Computed values

PBEsol run on ordered Hf0.5Ti0.5O2 (C2/m), (100) facet, d_slab = 12.1 Å finished: theoretical band gap Eg = 3.50 eV [experimental value: Hf0.5Ti0.5O2 (orthorhombic, Pbcn): optical gap 3.42 eV (film, annealed, indirect allowed transition, XPS Hf:Ti 0.38:0.62, optical absorption)]
MS2 run on CdHgSSe (P3m1) finished: theoretical band gap Eg = 0.15 eV
HSE06 run on ThTe3 (P21/m) finished: theoretical band gap Eg = 1.10 eV
LDA (VWN) run on NbWSi4 (P21/m), (010) surface, 9.1 Å film finished: theoretical band gap Eg = 0.00 eV
LDA run on alpha-quartz GeO2 (P3121) finished: theoretical band gap Eg = 3.07 eV [experimental value: band gap 6.6 eV (hexagonal, quartz type)]
LDA run on SrCaMg2O8 (P-1) finished: theoretical band gap Eg = 2.89 eV
r2SCAN run on ordered TiGe0.5Si1.5 (C2), (100) facet, d_slab = 6.3 Å finished: theoretical band gap Eg = 0.00 eV
PBE run on beta-FeB, (001) facet, d_slab = 6.0 Å finished: theoretical band gap Eg = 0.00 eV [experimental value: bulk FeB (Pnma): band gap 0 eV (a metal, no gap)]
HSE06@PBE run on Zn2SSe (R3m), (11-20) surface, 7.9 Å film finished: theoretical band gap Eg = 3.12 eV
AM05 run on LuZrAu4 (C2/m) finished: theoretical band gap Eg = 0.00 eV
PBE run on Al, (311) film, thickness t ≈ 11 Å finished: theoretical band gap Eg = 0.00 eV
PBEsol run on Li2TaNbO6 (R3) finished: theoretical band gap Eg = 3.54 eV
PBE run on InSb, (100) film, thickness t ≈ 8 Å finished: theoretical band gap Eg = 0.00 eV
r2SCAN run on Na2AlInSi4O12 (C2) finished: theoretical band gap Eg = 4.93 eV
PBE run on ordered Sn0.5Ge0.5 (F-43m), (110) facet, 8.8-Å-thick slab passivated with hydrogen finished: theoretical band gap Eg = 0.58 eV
HSE06 run on Sc2Se2Te (R3m), sheet, 3 layers finished: theoretical band gap Eg = 0.84 eV